Computed values

a single Ni adatom on Au(111) under 1.5% of biaxial compression
functional: r²SCAN+rVV10
distance to the nearest Au atom (at the easiest hop's saddle): 2.44 Å
height above the clean surface's outermost atom (at the easiest hop's saddle): 1.77 Å
Bader charge (at the easiest hop's saddle): 0.41 e
magnitude of its Hirshfeld spin moment (at the easiest hop's saddle): 1.14 μB